First-principles data

## the reaction TiCl4* + SiI3* → TiCl3* + SiClI3* on Si-terminated C49-TiSi2(021) (axes a < c < b)
harmonic transition-state theory on RPBE//rev-vdW-DF2 results
remark: the surface itself rearranges; close to its periodic image, so may depend on the cell's size; DFT didn't follow the whole path
log10 of the reverse rate constant in s⁻¹ at 300 °C, per site at unit coverages: 10.4

## hydroxylated monoclinic ZrO2 (-111) facet with 4.5 μ-OH groups per nm², surface Zr atom (bonded to 6 O, and to Cl of the adsorbate; 1.6 Å below the adsorbate-free surface's top heavy atom) beside intact adsorbed SiMe3Cl, areal coverage of 0.75 per square nanometer
PBEsol ΔSCF on r2SCAN+rVV10 geometries results
remark: its lab check passed, but had no case like this; at best metastable, as a reacted form is lower; less sure for a transition metal in a compound
binding energy offset of the zirconium 3d5/2 photoemission peak from the substrate's own peak: -0.17 eV

## γ''-NbNi3 in I4/mmm, r2SCAN structure
DFT-PBEsol results
specific Sharvin conductance, (001) plane: 0.463 ×10¹⁵ S/m²
specific Sharvin conductance, (100) plane: 0.578 ×10¹⁵ S/m²
specific Sharvin conductance, (110) plane: 0.637 ×10¹⁵ S/m²
specific Sharvin conductance, (101) plane: 0.559 ×10¹⁵ S/m²
specific Sharvin conductance, (111) plane: 0.617 ×10¹⁵ S/m²

## amorphous InGaO_x (In/Ga = 3/1), In atom (bonded to 7 O; 3.87 Å from the defect) at an O vacancy holding two H (charge 0; as two H on metals; the missing O was bonded to 1 In and 2 Ga; nearest metals Ga at 1.8 Å, In at 2.2 Å, Ga at 2.5 Å, Ga at 2.9 Å and Ga at 3.5 Å)
DFT-r2SCAN results
remark: not checked against measurements; a learned potential made the glass; with the core hole its sign may differ
initial-state In 1s core-level binding energy shift relative to the In average in the defect-free film: -0.32 eV
defect-induced initial-state shift in the In 1s binding energy of the same atom: -0.08 eV

## HF(aq) + Y(OH)2(OYF(OH)(H2O))(H2O)(aq) → YF2(OH)(H2O)(aq) + Y(OH)3(H2O)(aq), 1 M undissociated species in pure water, implicit solvent only
ωB97M-V/C-PCM//B3LYP-D4 results
remark: checked against only a few measurements
free-energy change ΔG from reactants to products at 25 °C: -18.8 kJ/mol

## the reaction Rh(C2H4)2(Cp)* → Rh(C2H4)(Cp)* + C2H4* on Rh(111) precovered with 1.3 (Cp) per nm², 1.57 nm² cell
RPBE//rev-vdW-DF2 results
transition-state energy relative to that on the clean surface, both referenced to the gas phase: -0.22 eV

## amorphous InGaZnO4 quenched at 3 K/ps, Zn atom (bonded to 4 O; 2.32 Å from the defect) at interstitial H (charge -1; as a hydroxyl; nearest metals Zn at 2.3 Å, Zn at 2.6 Å, Zn at 2.6 Å, In at 2.7 Å and Zn at 2.9 Å)
DFT-r2SCAN results
remark: not checked against measurements; a learned potential made the glass; metals trap two of the electrons, and in HSE06 such forms are almost never as stable as charge +1; includes a lasting rearrangement of the glass; without the cell's charged background, about 0.2 eV higher per unit of positive charge; with the core hole its sign may differ
initial-state Zn 1s core-level binding energy shift relative to the Zn average in the defect-free film: 0.09 eV
defect-induced initial-state shift in the Zn 1s binding energy of the same atom: 0.04 eV

## gas-phase dissociation GeF4(py)⁻ → GeF3(py) + F⁻, py: pyridine
ωB97M-V//ωB97X-D3(BJ) results
remark: not checked against measurements
E_diss at 0 K: 3.32 eV

## gaseous NClBr⁺, singlet, cation of: bromochloronitrogen
ωB97X-D3(BJ) results
zero-point vibrational energy: 0.123 eV

## Al2O3 (alumina), primary O recoil, corundum phase, site bonded to 4 aluminum atoms, 190-atom box at 0 K, one simulation with 32.6 eV transferred to the atom, knock-on in the [1 -0.64 -0.36 -0.5] direction, 54° from head-on with a bonded neighbor, initial line of flight missing the oxygen atom 2.6 Å ahead by 0.7 Å
r2SCAN molecular dynamics results
potential energy relative to the perfect crystal at 27.57 fs: 21.79 eV
potential energy relative to the perfect crystal at 42.26 fs: 23.99 eV
potential energy relative to the perfect crystal at 63.42 fs: 25.47 eV
potential energy relative to the perfect crystal at 94.04 fs: 20.04 eV
potential energy relative to the perfect crystal at 139.54 fs: 20.70 eV
potential energy relative to the perfect crystal at 210.79 fs: 18.42 eV

## clean (0001) surface of ruthenium, HfCl4 adsorbed on a full inhibitor layer of pyridine (bound by pyridine → pyridine*; 2.5 per nm²), less one molecule per cell,, surface cell area 1.57 nm²
transition-state theory on rev-vdW-DF2//r2SCAN+rVV10 results
remark: not checked against measurements; with estimated vibrations
molecular desorption activation energy from the local Arrhenius slope at 250 °C: 2.61 eV
log10 of the first-order rate constant for molecular desorption in s⁻¹ at 150 °C: -13.5
log10 of the first-order rate constant for molecular desorption in s⁻¹ at 250 °C: -7.5
log10 of the first-order rate constant for molecular desorption in s⁻¹ at 350 °C: -3.5

## Sb substituting for Si at the (211) twin boundary in C11b WSi2, substituting for Si 3.4 Å from the boundary plane, one solute atom per 0.85 nm²
DFT-r2SCAN results
remark: not checked against measurements
solute binding energy relative to a substitutional site in bulk WSi2, negative if bound: 0.02 eV

## the gas-phase dissociative electron attachment e⁻ + MoCl2Br3 → MoCl2Br2⁻ + Br
CCSD(T)//ωB97X-D3(BJ) results
remark: not checked against measurements; a large triples correction
thermodynamic energy threshold E_thr at 0 K: -1.63 eV

## MoF6 adsorbed on Mo(110) precovered with 10.7 H per nm², 1.12 nm² cell
r2SCAN+rVV10//rev-vdW-DF2 results
remark: the same calculation in rev-vdW-DF2 missed its lab check on clean surfaces; a bond is so stretched that an adsorbate may be little more than its pieces; an adsorbed state may be short-lived; a ligand has nearly left the adsorbed molecule; it binds differently on the clean surface
weakening of adsorption relative to the clean surface (positive if weaker): 0.63 eV

## NiAl (nickel monoaluminide) in Pm-3m, (6 -1 1) free surface, unreconstructed, vicinal to Al-ended (100), third lowest-energy edge termination in PBEsol at midway chemical potentials, whose least coordinated atom is Al with 4 neighbours, with 1 more Al atom per period than the crystal and its terraces would have
RPBE on rescaled PBEsol geometries results
remark: not checked against measurements
work function: 4.09 eV

## first intermediate in the aqueous oxidation of the Ge-Si bond of Ge(SiH3)(OH)2-SiH3 (a cluster model of SiGe) by H2O2 with F⁻, 3 further explicit waters, etchant at 1 mol/L, its parts already together, multistep oxidation; at this point: with the bond whole
ωB97M-V/SMD//B3LYP-D4 results
bond order (Wiberg) of the Ge–Si linkage to the departing fragment: 0.52
IAO charge on the central Ge atom: 0.57 e
IAO charge on the leaving Si: 0.88 e